We ran r²SCAN on tetragonal Ta3Au2 (I4/mmm) and found that its formation energy is -0.17 eV/atom.

When monoclinic ZrTiGeSi3 (C2) is calculated with r²SCAN, the formation energy is -0.47 eV/atom.

We ran SevenNet-l3i5 (machine-learned potential) on tetragonal Hf3CN2 (I4/mmm) and found that its formation energy is -1.57 eV/atom.

We ran HSE on Zr3Sn (P63/mmc) and found that its formation energy is -0.40 eV/atom.

When orthorhombic Pt2CuGa (Cmmm) is calculated with optPBE-vdW, the formation energy is -0.42 eV/atom.

We ran HSE on tetragonal CdZnPb2As4 (I-4) and found that its formation energy is -0.07 eV/atom.

We ran mBEEF on monoclinic CsVOBr4 (C2) and found that its formation energy is -1.58 eV/atom.

We ran r²SCAN on Ca5Mg (P-6m2) and found that its formation energy is 0.04 eV/atom.